Simulation summary

1. La-substituted polar orthorhombic HfO2 with La on 6.25% of cation sites and 1.56% of the O sites vacant to compensate it, coherently strained (001) film, -1% biaxial, disorder represented by one Hf30La2O63 quasirandom cell, single ferroelectric domain, 1-axis long, 3-axis parallel to the fluorite-referenced polarization: r²SCAN (remark: not checked against measurements) e33 -1.04 C/m², e31 -1.42 C/m², e32 -1.47 C/m², e15 -0.23 C/m², e24 0.64 C/m²
2. polar Pca2₁ phase of HfO2 with 6.25 cat.% Si, coherently strained (001) film, -3% biaxial, disorder represented by one Hf30Si2O64 quasirandom cell, single ferroelectric domain, 1-axis long, 3-axis parallel to the fluorite-referenced polarization: LDA (remark: not checked against measurements; functionals disagree widely) e33 -0.22 C/m²
3. wurtzite Al0.67Sc0.33N with B on 8.33% of the cation sites, (0001) film at +2% biaxial strain, one quasi-random Al28Sc16B4N48 cell, single domain: r²SCAN (remark: not checked against measurements) e33 2.81 C/m², e31 -0.67 C/m², e15 -0.12 C/m², substrate-clamped piezoelectric coefficient (e31,f) -2.70 C/m²
4. polar orthorhombic (Pca21) ZrO2 with Be on 6.25% of the cation sites and compensating vacancies on 3.12% of the O sites, stress-free, one quasi-random Zr30Be2O62 cell, single domain, axis 1 the long one and 3 along the polarization as counted from fluorite: HSE (remark: not checked against measurements) e33 -0.78 C/m², e31 -1.49 C/m², e32 -1.23 C/m², e15 -0.23 C/m², e24 0.51 C/m²